| Crystal | Case | Functional | Remark | Log10 of the forward rate constant in s⁻¹ (200 °C) | Log10 of the forward rate constant in s⁻¹ (300 °C) | Log10 of the forward rate constant in s⁻¹ (400 °C) |
|---|---|---|---|---|---|---|
| the reaction Si2H6* → 2 SiH3* on Si-terminated NiSi2(111) precovered with 9.5 Cl per nm² | 1.15 nm² cell | harmonic transition-state theory on RPBE//rev-vdW-DF2 | the surface itself rearranges; the layer rearranges into a higher form than its reference, and a lower one may exist; no saddle, and the path may rise further; the reactant is unbound in this method, so this means little | -30.6 | -23.0 | -17.6 |